orthorhombic TaLaON2 (No. 69) by r2SCANh, of the electrons alone, at long wavelengths -> birefringence 0.564, refractive index 3.009
GaPSe2S2 (P222) by HSEsol -> volume 28.8 Å³ per atom
Mn2ZnC (P63/mmc) by r²SCAN -> shear modulus 98 GPa, Young's modulus 239 GPa
soda niter (NaNO3) by HSE06 -> formation energy -0.93 eV per atom; vs experiment: formation enthalpy -467 kJ/mol (298 K)
rhombohedral Ga4CdAs4S (No. 160) by HSE06+D3 -> magnetic moment 0.00 μB per atom
tetragonal ordered CdTe0.8S0.2 (No. 82) by r2SCAN+rVV10 -> formation energy -0.56 eV per atom
rock-salt BaTe by HSE06 -> lattice thermal conductivity in its best direction at 300 K by the Boltzmann equation in HSE06 7.38 W/(m K)
orthorhombic GaMg2AgS4 (No. 31), temperature: 300 by r²SCAN -> lattice thermal conductivity in its best direction at 300 K by the Boltzmann equation in r2SCAN 2.89 W/(m K), mean lattice thermal conductivity with one isotope of each element at 300 K by the Boltzmann equation in r2SCAN 2.77 W/(m K), share of the heat-carrying phonons' scattering that is by four-phonon collisions at 300 K by the Boltzmann equation in r2SCAN 17.5 %, free path beyond which half of the heat is carried at 300 K by the Boltzmann equation in r2SCAN 97.9 nm, lattice thermal conductivity along a at 300 K by the Boltzmann equation in r2SCAN 2.89 W/(m K), lattice thermal conductivity along b at 300 K by the Boltzmann equation in r2SCAN 2.54 W/(m K)
monoclinic SiSeS (No. 14) by optB86b-vdW -> magnetic moment 0.00 μB per atom
Mg2CdZnO4 (I-42m) by r²SCAN -> lattice thermal conductivity in its best direction at 300 K by the Boltzmann equation in r2SCAN 25.45 W/(m K)
MgZr5In3 (P63/mcm) by r²SCAN -> formation energy -0.33 eV per atom
ThSi2 (P6/mmm) by the bands' velocities (r2SCAN, with PBEsol's spin-orbit correction) -> plasma energy in r2SCAN, with any correction for spin-orbit coupling 5.40 eV
Sr2BiRhO6 (C2/m), (110) surface by r²SCAN -> surface energy 0.94 J/m²
orthorhombic K2S5 (No. 19) by a fit to the RPA's screening (on r2SCAN's bands) -> inverse range of the screening 1.23 Å⁻¹
NiTiF6 (R-3) by r²SCAN -> density 3.65 g/cm³, energy above competing phases -45 meV/atom, cohesive energy 4.98 eV/atom
orthorhombic Sc3P2 (No. 62) by r²SCAN -> phonon-limited resistivity at 300 K along the best direction 34.31 μΩ cm
K2TeSe3 (P21/c) by r2SCAN+rVV10 -> formation energy -0.83 eV per atom
orthorhombic CuPdSr (No. 62) by r2SCAN, with independent particles -> film's extinction coefficient k at 365 nm 2.37, film's refractive index n at 365 nm 2.05
orthorhombic In5As3Se3 (No. 25) by G0W0@r2SCAN, with spin-orbit coupling where it matters, at 300 K -> density-of-states mass of the holes by G0W0 1.87 mₑ
tetragonal Al2MgGeN4 (No. 121) by HSE06 -> calculated least direct gap 4.73 eV, calculated band gap with spin-orbit coupling 4.73 eV
orthorhombic Nb2C (No. 60), (221) surface by r²SCAN -> surface energy 3.00 J/m²
tetragonal CdHg2MgTe4 (No. 121) by G0W0@r2SCAN -> calculated band gap by G0W0 to which the spectrum is moved 1.29 eV, calculated band gap by G0W0 1.29 eV
cubic CoV (No. 227), (311) surface by r²SCAN -> work function 4.04 eV
tetragonal CdMgGe2P4 (No. 82) by r2SCANh -> volume 22.1 Å³ per atom
cubic Ni2SiO4 (No. 227), temperature: 300, mass of: Ni, mass: 24.3 by Boltzmann equation in r2SCAN+U, with Ni's mass set to 24.3 -> mean width of the phonons, as a share of their frequency, at 300 K by the Boltzmann equation in r2SCAN+U, with one element's mass changed 0.74 %, share of the lattice thermal conductivity that is tunnelling between modes at 300 K by the Boltzmann equation in r2SCAN+U, with one element's mass changed 2.73 %, share of the heat-carrying phonons' scattering that is by four-phonon collisions at 300 K by the Boltzmann equation in r2SCAN+U, with one element's mass changed 3.4 %, free path beyond which half of the heat is carried at 300 K by the Boltzmann equation in r2SCAN+U, with one element's mass changed 48.1 nm
orthorhombic SnScNaO4 (No. 26) by HSE06 -> formation energy -2.44 eV per atom
Ag2HgSiSe2S2 (C2) by G0W0 with spin-orbit coupling -> calculated band gap 1.32 eV
orthorhombic Si2Se (No. 63) by HSE06 -> calculated least direct gap 0.56 eV
MnIrCl6 (C2) by r²SCAN (remark: the magnetic order is undecided) -> magnetic moment 0.50 μB per atom
orthorhombic YPS (No. 62) by r²SCAN -> magnetic moment 0.00 μB per atom
tetragonal Ho5PS4 (No. 87) by r²SCAN -> bulk modulus 104 GPa
sarcopside-type Ni3P2O8 by r2SCAN+U -> free path beyond which half of the heat is carried at 300 K by the Boltzmann equation in r2SCAN+U 48.5 nm, share of the heat-carrying phonons' scattering that is by four-phonon collisions at 300 K by the Boltzmann equation in r2SCAN+U 3.5 %, rise in the lattice thermal conductivity in r2SCAN+U at 300 K with one isotope of each element 1.0 %